Calculated properties

At the r²SCAN level, LaZnSn (P6_3/mmc) shows a Drude plasma frequency in the a direction of 1.7 eV and a c-axis plasma frequency of 1.2 eV.

According to PBEsol, ThFe4Al8 (I4/mmm) has a plasma frequency per spin channel of 1.9 eV, a Fermi-level DOS for each spin direction of 0.26 per eV per atom, an electron-phonon coupling strength for carriers of either spin of 0.26 and an electron–phonon transport coupling constant λtr for carriers of either spin of 0.25.

At the r²SCAN level, NbCu2 (P6/mmm) shows a free-carrier plasma frequency of 4.8 eV, a square root of the mean-square Fermi velocity of 0.69 ×10⁶ m/s, a total density of states at EF (spin up + spin down) of 0.25 per eV per atom, a λ of 0.19, a transport EPC parameter of 0.22 and a phonon energy ħω where cumulative λtr(ω) reaches λtr/2 of 21 meV.

According to r²SCAN, HfTe4 (P4/mcc) has a free-carrier plasma frequency of 1.7 eV, a square root of the mean-square Fermi velocity of 0.55 ×10⁶ m/s, a total density of states at EF (spin up + spin down) of 0.12 per eV per atom, a λ of 0.17, a transport EPC parameter of 0.19 and a phonon energy ħω where cumulative λtr(ω) reaches λtr/2 of 8.6 meV.

At the r²SCAN level, La5P4S (Immm) shows a free-carrier plasma frequency of 3.0 eV, a square root of the mean-square Fermi velocity of 0.65 ×10⁶ m/s, an ω_log of 20 meV, an Allen–Dynes root-mean-square phonon frequency ω2 of 23 meV, an EPC constant λ × second moment of the phonon energy ⟨ω²⟩ of 93 meV² and a phonon energy at which the cumulative electron-phonon coupling λ(ω) reaches half its total of 26 meV.

At the PBEsol with spin–orbit coupling level, 1T-cobalt ditelluride shows a Drude plasma frequency in the a direction of 5.0 eV and a c-axis plasma frequency of 3.4 eV.

At the r²SCAN level, DyIr2Si2 (I4/mmm) shows a Drude plasma frequency in the a direction of 3.9 eV and a c-axis plasma frequency of 5.5 eV.

At the r²SCAN level, Ca2MgPd2 (Immm) shows a free-carrier plasma frequency of 5.1 eV, a square root of the mean-square Fermi velocity of 0.74 ×10⁶ m/s, a total density of states at EF (spin up + spin down) of 0.41 per eV per atom, a λ of 0.17, a transport EPC parameter of 0.17 and a phonon energy ħω where cumulative λtr(ω) reaches λtr/2 of 14 meV.